RbScSnI6 (P312) by r2SCAN+rVV10 -> ΔEf -1.17 eV/atom
LaGe5 (Immm) by r2SCAN meta-GGA -> ΔEf -0.27 eV/atom
Tl3LaNp2Te6 (C2/m) by r2SCAN+rVV10 -> ΔEf -1.12 eV/atom
Tl6PaCl12 (R-3) by r2SCAN+rVV10 -> ΔEf -1.42 eV/atom